{"formula": "amorphous In-Ga oxide (In:Ga = 3:1)", "case": "O atom (bonded to 2 In and 1 Ga at 1.81 to 2.13 Å), defect-free, quenched sample 7", "xc": "HSE06 on r2SCAN geometries", "remark": "such values missed their lab check; a learned potential made the glass", "quadrupole coupling C_Q of ¹⁷O [MHz]": 5.19}
{"formula": "In2O3 in the amorphous phase", "case": "O atom (bonded to 4 In at 2.11 to 2.24 Å), sample 7, generated by quenching, no defect introduced", "xc": "HSE06 on r2SCAN geometries", "remark": "such values missed their lab check; a learned potential made the glass", "quadrupole coupling C_Q of ¹⁷O [MHz]": -1.44}
{"formula": "amorphous In-Ga-Zn oxide (In:Ga:Zn = 1:3:2)", "case": "O atom (bonded to 1 In, 2 Ga and 1 Zn; 3.93 Å from the defect) at interstitial H (charge -1; as H on metal; nearest metals Ga at 1.6 Å, Zn at 1.8 Å, Ga at 3.1 Å, In at 3.2 Å and Ga at 3.3 Å)", "xc": "HSE06 on r2SCAN geometries", "remark": "such values missed their lab check; a learned potential made the glass; usually not the lowest form at this charge; the sign means little, as η is near 1", "quadrupole coupling C_Q of ¹⁷O [MHz]": -3.30}
{"formula": "amorphous InGaZnO4 quenched at 3 K/ps", "case": "O atom (bonded to 1 In, 2 Ga and 1 Zn; to 2 Ga and 1 Zn without the defect; 3.83 Å from the defect) at an O vacancy with one H 2.1 Å away (charge -1; as H on metal; the missing O was bonded to 2 In, 1 Ga and 1 Zn; the metals nearest to the vacant site are In at 1.3 Å, In at 2.1 Å, Ga at 2.3 Å, Zn at 2.7 Å and Ga at 3.4 Å)", "xc": "DFT (r2SCAN)", "remark": "such values missed their lab check; a learned potential made the glass; metals trap two of the electrons, and in HSE06 such forms are almost never as stable as charge +1", "quadrupole coupling C_Q of ¹⁷O [MHz]": -3.97, "field-gradient asymmetry η": 0.67}
{"formula": "amorphous 5:1:6 indium-gallium-zinc oxide", "case": "O atom (bonded to 2 In and 2 Zn; 3.39 Å from the defect) at interstitial H (charge -1; as a hydroxyl; nearest metals Zn at 2.4 Å, Zn at 2.4 Å, Zn at 2.4 Å, Ga at 2.6 Å and In at 2.7 Å)", "xc": "HSE06 on r2SCAN geometries", "remark": "such values missed their lab check; a learned potential made the glass; it may ionize in a larger cell; metals trap two of the electrons, and in HSE06 such forms are almost never as stable as charge +1; includes a lasting rearrangement of the glass", "quadrupole coupling C_Q of ¹⁷O [MHz]": -2.49}
{"formula": "amorphous 1:4:1 indium-gallium-zinc oxide", "case": "O atom (bonded to 1 In and 2 Ga; 2.76 Å from the defect) at an O vacancy (charge +2; the missing O was bonded to 1 In, 1 Ga and 1 Zn; nearest metals Ga at 2.4 Å, Zn at 2.6 Å, In at 2.6 Å, Ga at 2.8 Å and Ga at 2.9 Å)", "xc": "LAK on r2SCAN geometries", "remark": "such values missed their lab check; a learned potential made the glass", "quadrupole coupling C_Q of ¹⁷O [MHz]": 5.37}
{"formula": "amorphous In-Ga-Zn oxide (In:Ga:Zn = 10:1:1)", "case": "O atom (bonded to 4 In at 2.12 to 2.38 Å), defect-free, quenched sample 6", "xc": "HSE06 on r2SCAN geometries", "remark": "such values missed their lab check; a learned potential made the glass", "quadrupole coupling C_Q of ¹⁷O [MHz]": 1.51}
{"formula": "amorphous indium-zinc oxide (1:2 In:Zn)", "case": "O atom (bonded to 2 In and 3 Zn; 3.57 Å from the defect) at interstitial H (charge -1; as a hydroxyl; nearest metals Zn at 2.4 Å, Zn at 2.4 Å, Zn at 2.4 Å, Zn at 2.4 Å and In at 2.5 Å)", "xc": "HSE06 on r2SCAN geometries", "remark": "such values missed their lab check; a learned potential made the glass; it may ionize in a larger cell; metals trap two of the electrons, and in HSE06 such forms are almost never as stable as charge +1", "quadrupole coupling C_Q of ¹⁷O [MHz]": 2.88}
{"formula": "amorphous In-Zn oxide (In:Zn = 2:1)", "case": "O atom (bonded to 3 In and 1 Zn; 3.72 Å from the defect) at an O vacancy holding two H (charge +2; as one H on metal and a hydroxyl; the missing O was bonded to 4 In; nearest metals In at 1.9 Å, In at 2.4 Å, In at 2.5 Å, In at 2.9 Å and Zn at 3.5 Å)", "xc": "LAK on r2SCAN geometries", "remark": "such values missed their lab check; a learned potential made the glass", "quadrupole coupling C_Q of ¹⁷O [MHz]": 1.86}
{"formula": "amorphous Ga2O3", "case": "O atom (neighbours Ga at 1.82 Å (which has 4 O), Ga at 1.86 Å (4 O), Ga at 2.13 Å (5 O); 3.87 Å from the defect) at an O vacancy holding one H (charge -1; as H on metal; the missing O was bonded to 3 Ga; nearest metals Ga at 1.7 Å, Ga at 1.9 Å, Ga at 2.1 Å, Ga at 3.1 Å and Ga at 3.3 Å)", "xc": "HSE06 on r2SCAN geometries", "remark": "such values missed their lab check; a learned potential made the glass; metals trap two of the electrons; includes a lasting rearrangement of the glass", "quadrupole coupling C_Q of ¹⁷O [MHz]": 4.21, "field-gradient asymmetry η": 0.83}
{"formula": "amorphous Ga-Zn oxide (Ga:Zn = 5:1)", "case": "O atom (bonded to 3 Ga; 3.12 Å from the defect) at an O vacancy holding one H (charge -1; as H on metal; the missing O was bonded to 2 Ga and 1 Zn; nearest metals Ga at 1.4 Å, Ga at 1.8 Å, Zn at 2.8 Å, Ga at 3.2 Å and Ga at 3.3 Å)", "xc": "HSE06 on r2SCAN geometries", "remark": "such values missed their lab check; a learned potential made the glass; metals trap two of the electrons", "quadrupole coupling C_Q of ¹⁷O [MHz]": 6.56}
{"formula": "amorphous gallium-zinc oxide (1:5 Ga:Zn)", "case": "O atom (bonded to 4 Zn at 1.91 to 2.04 Å), sample 4, generated by quenching, no defect introduced", "xc": "DFT (r2SCAN)", "remark": "such values missed their lab check; a learned potential made the glass", "quadrupole coupling C_Q of ¹⁷O [MHz]": -2.80, "field-gradient asymmetry η": 0.67}